Calculated properties

When a Ti atom (in C6H18N3Ti; bonded to 3 N, and to 3 Cu of the surface) of the adsorbed product of the step Ti(NMe2)4 → Ti(NMe2)3* + NMe2* on bare Cu(100) (coverage 0.99 per nm²) is calculated with r2SCAN ΔSCF on r2SCAN+rVV10 geometries (remark: not checked against measurements; the product may have lower forms; less sure for a transition metal in a compound), the core-level Ti 2p3/2 binding-energy shift (relative to Ti bonded to 4 N in gaseous Ti(NMe2)4, after adding the adsorbate-free surface's work function) is -0.84 eV, the initial-state part of the Ti 2p3/2 shift (relative to Ti bonded to 4 N in gaseous Ti(NMe2)4, after adding the adsorbate-free surface's work function) is 2.01 eV and the final-state (screening) part of the Ti 2p3/2 shift (relative to Ti bonded to 4 N in gaseous Ti(NMe2)4, after adding the adsorbate-free surface's work function) is -2.85 eV.

We ran PBEsol ΔSCF on r2SCAN+rVV10 geometries on a surface Ti atom (bonded to 5 O, and to N of the adsorbate; 1.6 Å below the adsorbate-free surface's top heavy atom) beside intact adsorbed NH3 on hydroxylated (001) face of anatase-phase TiO₂ bearing 4.7 terminal OH groups per square nanometer (surface concentration Γ = 0.78 nm⁻²) (remark: the real surface's full reconstruction is left out; at best metastable, as a reacted form is lower; less sure for a transition metal in a compound) and found that its Ti 2p3/2 binding energy shift relative to the substrate peak is -0.03 eV.

We ran r2SCAN ΔSCF on r2SCAN+rVV10 geometries on a surface Ti atom (bonded to 5 N, and to Cl of the adsorbate; 0.1 Å above the adsorbate-free surface's top heavy atom) beside the adsorbed product of the step ZrCl4 → ZrCl3* + Cl* on clean (100)-oriented TiN surface (surface concentration Γ = 0.86 nm⁻²) (remark: its lab check passed, but had no case like this; the product may have lower forms) and found that its Ti 2p3/2 binding energy shift relative to the substrate peak is 0.55 eV, its initial-state term of ΔEB(Ti 2p3/2) relative to the substrate line is 0.61 eV and its final-state contribution to the Ti 2p3/2 core-level shift relative to the substrate peak is -0.06 eV.

We ran PBEsol ΔSCF on r2SCAN+rVV10 geometries on a Ti atom (in C9H17N2O3Ti; bonded to 2 N and C, and to O of the surface) of the adsorbed product of the step O-Ti(C5H5)(NMe2)2* + O3 → O-Ti(NMe2)2(C5H5O3)* (earlier: TiCp(NMe2)3 binds at O-H and loses NMe2 as HNMe2) on silanol-terminated SiO₂ (α-cristobalite, (101) face) with 4.9 single ≡Si–OH sites per nm² (surface concentration Γ = 0.61 nm⁻²) (remark: not checked against measurements; the product may have lower forms; less sure for a transition metal in a compound) and found that its core-level Ti 2p3/2 binding-energy shift (relative to Ti bonded to 3 N and 5 C in gaseous TiCp(NMe2)3) is 1.21 eV.

When a surface Ti atom (bonded to 8 Si, and to N of the adsorbate; 0.1 Å above the adsorbate-free surface's top heavy atom) beside intact adsorbed MeNH2 on clean C54-TiSi₂(001) slab (surface concentration Γ = 0.64 nm⁻²) is calculated with RPBE ΔSCF on r2SCAN+rVV10 geometries (remark: its lab check passed, but had no case like this; the thin slab distorts; the surface is metastable, as it has a lower form), the Ti 2p3/2 binding energy shift relative to the substrate peak is 0.61 eV.

We ran HSE06 ΔSCF on r2SCAN+rVV10 geometries on a Ti atom (in a molecule with no bond to the surface; bonded to 4 N) of intact adsorbed Ti(NMe2)4 on (0001)-oriented β-Si₃N₄ with surface concentrations of 6.0 × 10¹⁴ NH₂/cm² and 6.0 × 10¹⁴ NH/cm² (surface concentration Γ = 0.67 nm⁻²) (remark: not checked against measurements; less sure for a transition metal in a compound) and found that its core-level Ti 2p3/2 binding-energy shift (relative to Ti bonded to 4 N in gaseous Ti(NMe2)4) is -0.57 eV.